Simulation summary

r2SCAN+rVV10 predicts that orthorhombic CaMnSb2 (space group Pnma, no. 62) has a ρ_calc of 5.48 g/cm³, an energy above the lowest-energy combination of other phases of -36 meV per atom, a cohesive energy of 3.52 eV per atom and a DOS(EF) of 0.03 per eV per atom. When it is measured, the density is 5.43 g/cm³ (SrZnSb2 type, single crystal, X-ray density, X-ray diffraction).
r2SCAN+rVV10 gives monoclinic ordered BiBr0.25Cl0.75 (space group Cm, no. 8) a ρ_calc of 6.63 g/cm³ and a cohesive energy of 2.67 eV per atom.
DFT-r2SCAN gives ErOF (space group P4/nmm) a V/N of 11.2 Å³ per atom.
DFT-PBE predicts that hexagonal Zr3BeB5 (space group P-62m, no. 189) has a ρ_calc of 5.80 g/cm³, a cohesive energy of 6.85 eV per atom and a DOS(EF) of 0.20 per eV per atom.
DFT-PBE predicts that cubic Sc2CoNi (space group Fm-3m, no. 225) has a magnetization M of 0.00 Bohr magnetons per atom.
DFT-HSE06 gives triclinic Hg3SeS3 (space group P-1, no. 2) a calculated minimum direct band gap of 2.22 eV.
r2SCAN+D4 predicts that SBr2 (space group R-3) has a calculated bandgap of 2.10 eV.
DFT-PBEsol predicts that Eu2Pd5AuH (space group Pmmm) has a Hubbard-I f-to-conduction-band excitation energy of 7.0 eV.
PBEsol+DMFT at 600 K predicts that trigonal NiMnSe2 (space group P-3m1, no. 164) (double counting: following, kelvin: 600) has a magnetic-ion contribution to the states at the poorer edge of that gap of 0.0 %.
DFT-r2SCAN predicts that orthorhombic CaNi2Ga3 (space group Cmcm, no. 63) has an E_form of -0.51 eV per atom.
DFT-r2SCAN predicts that ZnSeO4·H2O (space group C2/c) has an E_form of -1.07 eV per atom. When it is measured, the formation enthalpy is -983.07 kJ/mol for ZnSeO4(H2O) (298.15 K, solution calorimetry).
an optimally tuned hybrid (PBE-based) predicts that rhombohedral Mg2ZrTiO6 (space group R3, no. 146) has a tuned SR EXX fraction of 27.2 % and a WF spread Ω for the orbital used to tune the hybrid of 1.00 Å².